Simulation summary

r2SCAN+rVV10 predicts that monoclinic PdTeSe in P21/c (+0.8% uniaxial strain along [010]) has a mean density of states in a window of roughly ±0.4 eV centred on EF of 0.514 states/eV per atom, an energy relative to the unstrained structure of 0.143 meV atom⁻¹ and a uniaxial tensile stress (negative in compression) of 0.409 GPa. EAM (force field) gives orthorhombic Au3Ag4 in Immm (+3.6% uniaxial strain along [010]) a volume of 16.9 Å³ per atom. MACE-MPA-0 (machine-learned potential) gives orthorhombic MnCoPtNi in Pmmm a lowest zone-center optical phonon frequency (negative if imaginary) of 146.8 cm-1. GGA-PBEsol predicts that FeGa2Si in P63/mmc (-3.6% biaxial strain in the (0001) plane, other dimensions held) has a calculated band gap of 0.00 eV. rSCAN gives trigonal SrLaAu2P2 in P-3m1 a volume of 23.0 Å³ per atom. r2SCAN+rVV10 gives monoclinic W2Nb2S4TeSe3 in Pm (remark: doubtful: the cell and its end members may not have kept one structure) an enthalpy of mixing ΔH_mix from the R3m end members WNbS2Se2 and WNbS2Te2 of 2.147 meV atom⁻¹. rVV10 predicts that Hf2TiTe6 in P-3m1 (remark: without LO-TO splitting) has a maximum zone-center phonon frequency (no LO-TO splitting) of 233 cm-1. GGA-PBEsol predicts that rhombohedral CaZn3SeTe3 in R3m (-1.6% biaxial strain in the (0001) plane) has an energy relative to the unstrained structure of 4.010 meV atom⁻¹ and a ⟨σ∥⟩ (tension positive) of -1.389 GPa. HSE gives orthorhombic TiVC in Cmmm (remark: doubtful: it includes the strain energy of another functional's geometry) a ΔEf of -0.70 eV/atom. r²SCAN gives Ca2AsP3N8 in P1 a low-frequency dielectric constant of 11.3. WC gives B2 PdIn (+1.5% uniaxial strain along [111]) a calculated band gap of 0.00 eV. When unstrained PdIn (B2, Pm-3m) is measured, the band gap is 0 eV (a metal, no gap). GGA-PBEsol gives monoclinic BeCdHgTe3 in Cm a direction-averaged hole mass mh (harmonic mean) of 0.159 m_e, a shear modulus (VRH average) of 19.42 GPa, an E_Hill of 51.14 GPa, a ν (Hill average) of 0.317 and a longitudinal sound velocity vl (polycrystalline) of 3.315 km/s. r2SCAN+SOC gives trigonal NiWTe in P3m1 a mean density of states in a window of roughly ±0.2 eV centred on EF of 0.843 states/eV per atom. vdW-DF3-opt1 predicts that monoclinic GaTaSe4 in P2/c has a ΔEf of -0.51 eV/atom. rev-vdW-DF2 gives trigonal SrSnTeO6 in P312 a direction-averaged hole mass mh (harmonic mean) of 4.166 m_e. SevenNet-l3i5 (machine-learned potential) predicts that CNAS (Ca3Al3Si2NbO14) has a shear modulus (VRH average) of 41.90 GPa, an E_Hill of 110.3 GPa, a stiffness matrix element C11 of 143.5 GPa, a stiffness matrix element C12 of 65.54 GPa, a stiffness matrix element C13 of 72.30 GPa and a stiffness matrix element C33 of 211.3 GPa. PET-OMat-S (machine-learned potential) predicts that monoclinic In2GaP2Sb in Cm has a B0 of 53 GPa. HSE gives HfTiMoAg in P4mm a mean density of states in a window of roughly ±0.2 eV centred on EF of 0.606 states/eV per atom and a Fermi velocity averaged over the Fermi surface of 4.601 10⁵ m/s. GGA-PBEsol gives orthorhombic V3W in Cmcm a λe-ph of 0.663 and a 300 K electron mean free path of 3.713 nm. r²SCAN gives MgMnNi4Au2N2 in I4/mmm (-1% biaxial strain in the (100) plane) (remark: not the ground state; without LO-TO splitting) a maximum zone-center phonon frequency (no LO-TO splitting) of 659 cm-1. PBE0+SOC predicts that SrZrBi2O8 in C2/m has a calculated band gap of 2.48 eV. r2SCAN+SOC gives Zn2Al3 in R-3m a volume of 15.4 Å³ per atom. r²SCAN gives brannerite-type CuV2O6 in C2/m a ΔEf of -2.12 eV/atom. PBEsol+SOC predicts that orthorhombic BaCa2Zn2 in Cmmm has a calculated band gap of 0.00 eV.